First-principles data

[SCAN] ordered Cd0.5Zn0.5Ga2O4 (F-43m, #216), +2.4% uniaxial strain along [110]: energy relative to the unstrained cell = 3.313 meV/atom, uniaxial stress, positive in tension = 4.367 GPa
[LDA] ordered Na0.75Li0.25S (P3m1, #156), -1% biaxial strain in the (0001) plane: energy relative to the unstrained cell = 1.389 meV/atom, mean in-plane stress, positive in tension = -0.949 GPa
[MACE-MPA-0 (machine-learned potential)] ordered TaAs0.5P0.5 (Imm2, #44), -1% biaxial strain in the (001) plane: energy relative to the unstrained cell = 4.056 meV/atom, mean in-plane stress, positive in tension = -3.989 GPa
[SevenNet-0+D3(BJ) (machine-learned potential)] HfZrCl8 (P2), +1.5% shear strain between [100] and [010]: energy relative to the unstrained cell = 0.184 meV/atom, shear stress = 0.147 GPa
[PET-OMat-S (machine-learned potential)] MgHf2O5 (Cmcm, #63), +2.25% uniaxial strain along [001], other dimensions held: energy relative to the unstrained cell = 4.974 meV/atom, uniaxial stress, positive in tension = 5.188 GPa
[PET-OMat-S (machine-learned potential)] InGa5N6 (R3, #146), +1.6% biaxial strain in the (11-20) plane, other dimensions held: energy relative to the unstrained cell = 7.346 meV/atom, mean in-plane stress, positive in tension = 5.683 GPa
[MACE-MPA-0 (machine-learned potential)] ordered W0.5Mo0.5Se2, 2D sheet, +1% biaxial strain in its plane: energy relative to the unstrained cell = 2.991 meV/atom, mean in-plane stress, positive in tension = 1.462 N/m
[PBE+D3] aluminum antimonate (AlSbO4) (P3121, #152), -3% biaxial strain in the (0001) plane: energy relative to the unstrained cell = 3.981 meV/atom, mean in-plane stress, positive in tension = -1.530 GPa
[MACE-MPA-0 (machine-learned potential)] Mg4MnO5 (I4/mmm, #139), +1% biaxial strain in the (001) plane: energy relative to the unstrained cell = 1.525 meV/atom, mean in-plane stress, positive in tension = 2.359 GPa
[PBE+D3(BJ)+U] NaCuSe (P4/nmm, #129), +2.4% biaxial strain in the (110) plane: energy relative to the unstrained cell = 4.725 meV/atom, mean in-plane stress, positive in tension = 1.711 GPa
[PET-OMat-S (machine-learned potential)] altaite (lead telluride), +2.4% biaxial strain in the (111) plane: energy relative to the unstrained cell = 5.361 meV/atom, mean in-plane stress, positive in tension = 0.980 GPa
[rigid-ion Morse (force field)] nickel oxide (NiO) (R-3m, #166), +3% biaxial strain in the (0001) plane, other dimensions held: energy relative to the unstrained cell = 21.94 meV/atom, mean in-plane stress, positive in tension = 11.83 GPa